rev-vdW-DF2//r²SCAN+rVV10 predicts that MoO2Br2 adsorbed on clean tungsten (110) surface (surface cell area 1.13 nm²) (remark: this method missed its lab check on desorption; a lower, reacted state exists) has a molecular adsorption energy, E(surface + molecule) − E(surface) − E(molecule) of -5.02 eV. transition-state theory on rev-vdW-DF2//r²SCAN+rVV10 predicts that the reaction HfCl4 → HfCl3* + Cl* at a full inhibitor layer of butyltrihydroxysilane (bound by Si(nBu)(OH)3 → SiC4H11O3* + ½ H2; 5.1 per nm²) on clean ruthenium (0001) surface (1.57 nm² surface unit cell, gas-phase pressure of 10 Pa) (remark: not checked against measurements; from a constrained structure, not a true saddle; the inhibitors move aside, over an unknown barrier; the top may be a constrained point on the way into the layer; the top of the way in, as none of the reaction's own was located; with estimated vibrations) has an activation energy for reaction out of the adsorbed state from the Arrhenius equation at 250 °C of 0.71 eV, a lg(k/s⁻¹) for the reaction starting from the adsorbed state, 250 °C of 5.6, a log10(k_rev/s⁻¹) at 250 °C of 7.3 and a log10 of forward reaction events per site per second at 250 °C, disregarding the reverse reaction of -4.8. HSE06-D3(BJ)//r²SCAN+rVV10 predicts that tetrakis(dimethylamido)hafnium adsorbed on a full inhibitor layer of butyltrihydroxysilane (bound by Si(nBu)(OH)3 + OH* → SiC4H11O3* + H2O; 4.2 per nm²), less one molecule per cell, on a-HfO2 (6.7 OH/nm²) (surface cell area 1.19 nm²) (remark: not checked against measurements; one patch of a glass that a learned potential made; the reference layer relaxed to a lower form) has a molecular adsorption energy, E(surface + molecule) − E(surface) − E(molecule) of -0.98 eV. r²SCAN+rVV10 predicts that the reaction C8H18O3P* → C8H17* + HO3P* at a full inhibitor layer of octylphosphonic acid (bound by OctPO3H2 → PC8H18O3* + ½ H2; 5.4 per nm²) on bare Cu(111) (1.48 nm² cell) (remark: a surface atom is also pulled from its site; an unconfirmed saddle; other bonds change too) has a d_TS(P–C) of the bond cleaved in the reaction of 2.55 angstrom and a lower bound on the imaginary frequency along the reaction coordinate at the transition state of 68 cm^-1. transition-state theory on HSE06-D3(BJ)//r²SCAN+rVV10 gives methoxo(methyl)bis(methylcyclopentadienyl)hafnium adsorbed on α-cristobalite SiO2(101) with 4.9 Si-H per nm² (1.63 nm² cell) (remark: not checked against measurements) a log10 of the molecular desorption rate constant in s⁻¹ at 150 °C of 10.1, a log10 of the molecular desorption rate constant in s⁻¹ at 250 °C of 11.7 and a log10 of the molecular desorption rate constant in s⁻¹ at 350 °C of 12.7. r²SCAN+rVV10 gives the reaction Ru(tmm)(CO)3 → Ru(tmm)(CO)2* + CO* (Ru(tmm)(CO)3 = tricarbonyl(trimethylenemethane)ruthenium) at a full inhibitor layer of 1,3-diisopropylimidazol-2-ylidene (bound by IiPr → C9H15N2* + ½ H2; 1.7 per nm²) on bare TiN(100) slab (surface cell area 1.78 nm²) (remark: not checked against measurements; from a constrained structure, not a true saddle) a saddle-point energy relative to the isolated reactants of 0.13 eV and an inhibitor-induced shift in transition-state energy (inhibited minus uninhibited surface, each at its best site) of 0.90 eV. transition-state theory on rev-vdW-DF2//r²SCAN+rVV10 gives the reaction O-H* + MoCl5 → O-MoCl4* + HCl at a full inhibitor layer of 1,2-ethanedithiol (bound by ethanedithiol + OH* → C2H5S2* + H2O; 2.7 per nm²) on a-Al2O3 (7.2 OH/nm²) (1.11 nm² surface unit cell, gas-phase pressure of 10 Pa) (remark: not checked against measurements; an unconfirmed saddle; one patch of a glass that a learned potential made; the separated products may be too high; the slab has a lower form; with estimated vibrations) a log10 of the net turnover frequency in s⁻¹ at 250 °C, neglecting competing reactions of -8.2, a log10 of the net turnover frequency in s⁻¹ at 400 °C, neglecting competing reactions of -6.9 and a log10 of the net turnover frequency in s⁻¹ at 550 °C, neglecting competing reactions of -6.0. transition-state theory on r²SCAN+rVV10 predicts that the reaction Mo(NtBu)2(NMe2)* + H2 → MoH(NtBu)2* + HNMe2 on Cu2O(100) with 5.6 bridging OH per nm² (a model of copper's native oxide), carrying the product of O-H* + Mo(NtBu)2(NMe2)2 → O-Mo(NtBu)2(NMe2)* + HNMe2 (1.43 nm² cell, gas at 10 Pa) (remark: not checked against measurements; a higher saddle may lie on the way; an approximate top, which may be no true saddle) has a log10 of the net turnover frequency in s⁻¹ at 150 °C, neglecting competing reactions of -6.3, a log10 of the net turnover frequency in s⁻¹ at 250 °C, neglecting competing reactions of -4.6, a log10 of the net turnover frequency in s⁻¹ at 350 °C, neglecting competing reactions of -3.5 and a log10 of the net turnover frequency in s⁻¹ at 450 °C, neglecting competing reactions of -2.7. transition-state theory on r²SCAN+rVV10 gives MoCl5 adsorbed on a full inhibitor layer of (dimethylamino)dimethyl(3,3,3-trifluoropropyl)silane (bound by SiMe2(C2H4CF3)(NMe2) → SiC7H15NF3* + ½ H2; 2.0 per nm²) on bare Mo(110) (1.54 nm² cell, gas at 10 Pa) (remark: not checked against measurements; the adsorbed precursor is ionized, so this holds only at about one per cell; with estimated vibrations) a log10 of the fractional coverage of physisorbed or chemisorbed intact molecules in equilibrium with the gas at 400 °C, not counting reactions of 0.0. r²SCAN+rVV10 predicts that the reaction [C6H6N]* + Ru(EtCp)2 → EtCp* + [C6H6N]Ru(EtCp) (Ru(EtCp)2 = bis(ethylcyclopentadienyl)ruthenium) at a full inhibitor layer of aniline (bound by aniline + OH* → C6H6N* + H2O; 3.6 per nm²), less one molecule per cell, on OH-covered wurtzite CoO(0001) (5.7 bridging OH/nm²) as a model for the native oxide on Co (surface cell area 1.40 nm²) (remark: not checked against measurements) has a ΔE_rxn (separated reactants → separated products) of 2.76 eV. transition-state theory on r²SCAN+rVV10 gives the reaction Ru(C5H5)(CO)2* + H2 → RuH(C5H5)(CO)2* + H* (with that H on an atom that held the fragment) on β-Si3N4(0001) with 6.0 OH and 6.0 NH per nm², carrying the product of O-H* + RuCpEt(CO)2 → O-Ru(C5H5)(CO)2* + C2H6 (1.50 nm² surface unit cell, gas-phase pressure of 10 Pa) (remark: not checked against measurements; a product has no bond to the surface, and might desorb; other bonds change too; the slab has a lower form) a log10(k_rev/s⁻¹) at 250 °C of -5.7.